According to r²SCAN, a silicon-for-gallium substitution next to a lithium-for-gallium substitution in monoclinic Ga2O3 (charge -1, on the Ga site with 4 O at 1.84 to 1.87 Å and the Ga site with 6 O at 1.94 to 2.07 Å) (remark: such values missed their lab check) has a ΔEB(O 1s) w.r.t. perfect bulk (initial-state approx., 1 atom, 0.9 Å from defect center) of -0.60 eV, a ΔEB(O 1s) w.r.t. perfect bulk (initial-state approx., 1 atom, 2.2 Å from defect center) of 0.19 eV, a ΔEB(O 1s) w.r.t. perfect bulk (initial-state approx., 1 atom, 2.3 Å from defect center) of -1.36 eV, a ΔEB(O 1s) w.r.t. perfect bulk (initial-state approx., 1 atom, 2.4 Å from defect center) of -1.05 eV, a ΔEB(O 1s) w.r.t. perfect bulk (initial-state approx., 1 atom, 2.8 Å from defect center) of 0.15 eV and a ΔEB(O 1s) w.r.t. perfect bulk (initial-state approx., 1 atom, 3.0 Å from defect center) of -0.12 eV.

At the r²SCAN level, Cl on O's site next to Sc on Zr's site in monoclinic ZrO2 [P21/c] (charge +2, on the O site with 3 Zr at 2.05 to 2.16 Å) (remark: such values missed their lab check) shows a ΔEB(O 1s) w.r.t. perfect bulk (initial-state approx., 1 atom, 1.9 Å from defect center) of 2.63 eV, a ΔEB(O 1s) w.r.t. perfect bulk (initial-state approx., 1 atom, 2.3 Å from defect center) of 0.41 eV, a ΔEB(O 1s) w.r.t. perfect bulk (initial-state approx., 1 atom, 2.4 Å from defect center) of 0.13 eV, a ΔEB(O 1s) w.r.t. perfect bulk (initial-state approx., 1 atom, 2.8 Å from defect center) of 0.92 eV, a ΔEB(O 1s) w.r.t. perfect bulk (initial-state approx., 1 atom, 2.9 Å from defect center) of 0.32 eV and a ΔEB(O 1s) w.r.t. perfect bulk (initial-state approx., 1 atom, 3.0 Å from defect center) of 0.30 eV.

At the r²SCAN level, fluorine in an interstitial position next to a barium-for-hafnium substitution in m-HfO2 (charge -3, on the O site with 3 Hf at 2.04 to 2.14 Å) (remark: such values missed their lab check) shows a ΔEB(O 1s) w.r.t. perfect bulk (initial-state approx., 1 atom, 1.3 Å from defect center) of -1.70 eV, a ΔEB(O 1s) w.r.t. perfect bulk (initial-state approx., 1 atom, 2.7 Å from defect center) of -1.09 eV, an initial-state O 1s BE shift vs. pristine bulk (one atom at 2.9 Å from the defect center, lower-valued of 2 distinct environments there) of -0.69 eV, an initial-state chemical shift of the oxygen 1s binding energy, referenced to the perfect lattice, for the atom with the higher value of 2 distinct kinds lying 2.9 Å from the centre of the defect of -0.60 eV, an initial-state O 1s BE shift vs. pristine bulk (one atom at 3.0 Å from the defect center, lower-valued of 2 distinct environments there) of -1.26 eV and an initial-state chemical shift of the oxygen 1s binding energy, referenced to the perfect lattice, for the atom with the higher value of 2 distinct kinds lying 3.0 Å from the centre of the defect of -0.62 eV.